Calculated properties

crystal  symmetry  case  theory  remark  result
monoclinic HfO2  P21/c  substitutional Ru on the Hf site, charge -3, spin 1/2, about C1 symmetry, nucleus: O with 2 Hf at 1.93 to 1.94 Å, 3.13 Å from the atom with the most spin  DD-PBE0 on HSE06 geometries  this charge is never the stable one  isotropic part of the ¹⁷O hyperfine tensor -2.63 MHz; anisotropic part b of the ¹⁷O hyperfine interaction (A∥ = a_iso + 2b) -0.92 MHz; ¹⁷O nuclear quadrupole coupling e²Qq/h 1.31 MHz; Voronoi spin population of the atom 0.006 electrons
sapphire (Al2O3)  -  substitutional Si on the Al site paired with a vacancy on the O sublattice, charge 0, spin 1/2, about C1 symmetry, nucleus: O with 4 Al at 1.84 to 2.04 Å, 4.18 Å from the atom with the most spin  PBEsol on HSE06 geometries  this charge is never the stable one  isotropic part of the ¹⁷O hyperfine tensor -55.2 MHz; anisotropic part b of the ¹⁷O hyperfine interaction (A∥ = a_iso + 2b) -5.21 MHz; ¹⁷O nuclear quadrupole coupling e²Qq/h 2.35 MHz; Voronoi spin population of the atom 0.049 electrons
α-quartz SiO2  P3221  Se on O's site, charge +1, spin 1/2, about C1 symmetry, nucleus: O with 2 Si at 1.62 Å, 2.88 Å from the atom with the most spin  HSE  -  isotropic part of the ¹⁷O hyperfine tensor -11.8 MHz; anisotropic part b of the ¹⁷O hyperfine interaction (A∥ = a_iso + 2b) -3.93 MHz; ¹⁷O nuclear quadrupole coupling e²Qq/h -5.36 MHz; nuclear quadrupole coupling asymmetry η 0.22; Voronoi spin population of the atom 0.026 electrons; s-orbital spin population in the atom's PAW sphere 0.002 electrons